DD-PBE0 on HSE06 geometries gives the gallium–vacancy pair (Ga_{Ge}–V_{Ge}) in Ge (at the measured lattice, charge 0, spin 1/2, about Cs symmetry, nucleus: Ga with 3 Ge at 2.42 to 2.43 Å, part of the defect, 3.98 Å from the atom with the most spin) (remark: sensitive to the k-mesh) an integrated spin magnetization in the atom's Voronoi volume of 0.004 electrons. hybrid DFT (HSE06) gives antimony substituting for hafnium (Sb_{Hf}) in HfSiO4 (I41/amd) (charge 0, spin 1/2, about D2d symmetry, nucleus: Hf with 8 O at 2.11 to 2.26 Å, 6.59 Å from the atom with the most spin, mean of 4 alike) (remark: this charge is never the stable one; the isotropic part lacks core polarization) an A_iso(¹⁷⁷Hf) of 3.10 MHz and a dipolar ¹⁷⁷Hf hyperfine coupling constant T (A∥ = a_iso + 2T) of 0.22 MHz. optB88-vdW//rev-vdW-DF2 predicts that the reaction MoOCl4* + H* → MoOCl3* + HCl* on Si-terminated Mo3Si(110) precovered with 14.8 H per nm² (1.35 nm² cell) (remark: the same calculation in rev-vdW-DF2 missed its lab check on clean surfaces' barriers; the barrier may be too high, as the path starts above the reactants' lowest state; the layer rearranges into a higher form than its reference, and a lower one may exist; the clean surface's value is doubtful; the barrier may be too low, as DFT didn't follow the whole path) has a ΔE_TS relative to the clean surface (gas-phase reference for both) of 1.47 eV. collision-limit rate theory on ωB97M-V//ωB97X-D3(BJ) predicts that gas-phase ligand exchange between InH2Cl and BH3 to form InH3 and BH2Cl (remark: not checked against measurements; no saddle was found, and the real rate may be far lower) has a log10 of an upper limit on the reaction probability per collision at 100 °C in the high-pressure limit of -3.7, a log10 of an upper limit on the reaction probability per collision at 200 °C in the high-pressure limit of -2.9, a log10 of an upper limit on the reaction probability per collision at 300 °C in the high-pressure limit of -2.5 and a log10 of an upper limit on the reaction probability per collision at 400 °C in the high-pressure limit of -2.2. collision-limit rate theory on PW6B95-D3(BJ)//ωB97X-D3(BJ) predicts that the gas-phase protolysis AlCl3 + CH3SH → Al(CH3S)Cl2 + HCl (remark: the same calculation in ωB97M-V missed its lab check on rates; no saddle was found, and the real rate may be far lower) has a common logarithm of an upper bound on the second-order rate coefficient in cm³ molecule⁻¹ s⁻¹ at 100 °C in the infinite-pressure limit of -16.0, a common logarithm of an upper bound on the second-order rate coefficient in cm³ molecule⁻¹ s⁻¹ at 200 °C in the infinite-pressure limit of -14.7, a common logarithm of an upper bound on the second-order rate coefficient in cm³ molecule⁻¹ s⁻¹ at 300 °C in the infinite-pressure limit of -13.8 and a common logarithm of an upper bound on the second-order rate coefficient in cm³ molecule⁻¹ s⁻¹ at 400 °C in the infinite-pressure limit of -13.2. PBEsol ΔSCF on r2SCAN+rVV10 geometries gives an O atom (in Cl3HOV; bonded to H and V; donating an H bond to O) of the adsorbed product of the step O-H* + VOCl3 → O-VCl3(OH)* on α-cristobalite SiO2(101) slab with single (Q3) silanols at a coverage of 4.9 nm⁻² (coverage 0.61 per nm²) (remark: not checked against measurements; the product may have lower forms) a ΔBE(O 1s) vs. O bonded to V in VOCl3(g) of -0.86 eV. HSE06 ΔSCF on r2SCAN+rVV10 geometries predicts that an F atom (in ClF2; bonded to Cl; F-Cl 1.71 Å) of reacted ClF3 (split into ClF2 (on O) and F (on Hf)) on monoclinic HfO2 with a fluorinated (001) face carrying bridging fluorine at an areal density of 7.6 nm⁻² (coverage 0.95 per nm²) (remark: not checked against measurements; one of several forms of this termination; the surface is metastable, as it has a lower form; other products may be lower) has an E_B(F 1s) minus mean E_B of the 3 F bonded to Cl in gaseous ClF3 of -2.74 eV. r2SCAN molecular dynamics gives the recoil ejection of O from the surface of initially clean Al(111) with 3.6 O atoms added per nm² (kick along the outward normal to the O atom, which has 3 O-Al bonds to the surface and is outermost, 0.83 nm² cell at 0 K, one trajectory after a recoil of 9.299 eV) an E_⊥(O) at t = 68.94 fs of 0.59 eV.